First-principles data

- Pca2₁ HfO2 with 6.25% Ag on cation sites, compensated by vacancies on 4.69% of O sites, no applied stress, one SQS realization with cell contents Hf30Ag2O61: r2SCAN+rVV10 mean Born effective charge on Ag atoms 1.27 e, mean Born effective charge on Hf atoms 5.16 e, mean Born effective charge on O atoms -2.58 e